Calculated properties

compound & symmetry & system & theory & result \\
\hline
cubic indium oxide & - & platinum substitutional on indium (site 1 of 2), substitution level 1/16 & r²SCAN & lattice constant a 10.15 Å; average nearest-neighbor distance at the 6-coordinate dopant site 2.039 Å; ΔV$_{atom}$/V$_{atom}$ -0.092 % \\
cubic MgCa$_3$Sr & #221 & - & r²SCAN & lattice constant a 8.516 Å \\
trigonal GaScMg & #157 & - & r²SCAN & lattice constant a 6.985 Å; length of lattice vector c 4.236 Å \\
gallium selenide & - & sulfur substitutional on selenium in a sheet, substitution level 1/18 & r²SCAN & lattice constant a 3.759 Å; separation of the outermost nuclei along the surface normal 4.798 Å; average nearest-neighbor distance at the 3-coordinate dopant site 2.354 Å; change in the in-plane area per atom -0.531 % \\
monoclinic Rh$_2$Pt$_2$Ca$_3$Ge$_4$ & #12 & - & r²SCAN & lattice constant a 5.912 Å; lattice parameter b 24.81 Å; length of lattice vector c 4.174 Å \\
Ag3Te & P63/mmc & - & r²SCAN & lattice constant a 6.432 Å; length of lattice vector c 4.649 Å; calculated density 8.995 g cm⁻³; mean nearest-neighbour distance 2.923 Å; shortest nearest-neighbor distance 2.867 Å \\
Ba2PdGa2 & C2/m & - & GGA-PBEsol & lattice constant a 12.34 Å; lattice parameter b 4.348 Å; length of lattice vector c 11.76 Å; calculated density 6.130 g cm⁻³; mean nearest-neighbour distance 2.890 Å; β (conventional cell) 116.6 deg \\
hexagonal Ti$_3$Se$_4$ & #176 & zirconium substitutional on titanium, substitution level 1/12 & r²SCAN & lattice constant a 9.921 Å; length of lattice vector c 3.602 Å; average nearest-neighbor distance at the 6-coordinate dopant site 2.671 Å; ΔV$_{atom}$/V$_{atom}$ 1.633 % \\
SrWF5 & C2/c & O substituting for F (site 3 of 3), 1 in 20 & r²SCAN & lattice constant a 9.533 Å; lattice parameter b 6.912 Å; length of lattice vector c 7.982 Å; mean separation between the doped site and its nearest neighbour (NN) 1.729 Å; ΔV$_{atom}$/V$_{atom}$ 1.676 % \\
rhombohedral Pt$_2$Zr$_2$GeSi & #160 & - & HSE & lattice constant a 4.327 Å; length of lattice vector c 21.20 Å; calculated density 9.759 g cm⁻³; mean nearest-neighbour distance 2.631 Å; mean nearest-neighbour (NN) distance of germanium for a coordination number of 4 2.666 Å \\
tetragonal GaRh$_2$V & #139 & silver substitutional on rhodium, substitution level 1/16 & r²SCAN & lattice constant a 3.957 Å; length of lattice vector c 6.994 Å; average nearest-neighbor distance at the 12-coordinate dopant site 2.732 Å; ΔV$_{atom}$/V$_{atom}$ 0.846 % \\
Cd2ZnTe3 & Cc & Ag substituting for Cd (site 1 of 2), 1 in 12 & r²SCAN & lattice constant a 7.802 Å; lattice parameter b 13.61 Å; length of lattice vector c 7.797 Å; average nearest-neighbor distance at the 4-coordinate dopant site 2.778 Å; ΔV$_{atom}$/V$_{atom}$ -0.728 % \\
fluorite-type nickel disilicide & - & silver substitutional on silicon, substitution level 1/16 & r²SCAN & lattice constant a 5.403 Å; average nearest-neighbor distance at the 4-coordinate dopant site 2.473 Å; ΔV$_{atom}$/V$_{atom}$ 0.808 % \\
PtSnHfSe$_6$ & - & lead substitutional on tin in a sheet, substitution level 1/4 & r²SCAN & lattice constant a 6.523 Å; separation of the outermost nuclei along the surface normal 3.043 Å; average nearest-neighbor distance at the 6-coordinate dopant site 2.808 Å; change in the in-plane area per atom 0.771 % \\
La3Ru2Zn9 & C2/m & Y substituting for La (17-fold site), 1 in 6 & r²SCAN & lattice constant a 13.07 Å; lattice parameter b 9.606 Å; length of lattice vector c 4.399 Å; average nearest-neighbor distance at the 17-coordinate dopant site 3.226 Å; ΔV$_{atom}$/V$_{atom}$ -1.317 % \\
monoclinic Mg$_5$P$_8$ & #12 & scandium substitutional on magnesium (site 3 of 3), substitution level 1/10 & r²SCAN & lattice constant a 6.442 Å; lattice parameter b 11.13 Å; length of lattice vector c 6.995 Å; average nearest-neighbor distance at the 6-coordinate dopant site 2.708 Å; ΔV$_{atom}$/V$_{atom}$ 0.027 % \\